First-principles data

Zr3Ru2NiGa3 in P-62m, #189
functional: DFT-PBEsol
lowest optical phonon frequency at Γ (imaginary shown as negative): 114.3 cm-1

TiAuAl in F-43m, #216
functional: PET-OMAD-S (machine-learned potential)
lowest optical phonon frequency at Γ (imaginary shown as negative): 227.5 cm-1

LaSbP2 in Cm, #8
functional: DFT-PBEsol
lowest optical phonon frequency at Γ (imaginary shown as negative): 16.83 cm-1

CaPd2Sn in P63/mmc
functional: DFT-PBEsol
lowest optical phonon frequency at Γ (imaginary shown as negative): 56.56 cm-1

Ca6Sn2O in P-3m1, #164
functional: DFT-PBEsol
lowest optical phonon frequency at Γ (imaginary shown as negative): 51.84 cm-1

Y2NiN2 in I4/mmm, #139
functional: DFT-PBEsol
lowest optical phonon frequency at Γ (imaginary shown as negative): 155.4 cm-1

Sr6SeTe5 in C2/m
functional: MACE-MPA-0 (machine-learned potential)
lowest optical phonon frequency at Γ (imaginary shown as negative): 62.16 cm-1

Ba2TeH2 in I4/mmm, #139
functional: PET-OMAD-S (machine-learned potential)
lowest optical phonon frequency at Γ (imaginary shown as negative): 72.70 cm-1